At the rev-vdW-DF2 level, rhombohedral PbGe2Te4 (space group R-3m, rhombohedral) shows an enthalpy of formation of -0.1 eV per atom.
According to DFT-r2SCAN, cubic Mg3SnN (space group Pm-3m, cubic) has an enthalpy of formation of -0.5 eV per atom.
According to r2SCAN+U, Zn4MoO5 (space group P42/mmc) has an enthalpy of formation of -1.6 eV per atom.
According to DFT-r2SCAN, hexagonal W2Be2C3 (space group P6_3/mmc, hexagonal) has an enthalpy of formation of -0.2 eV per atom.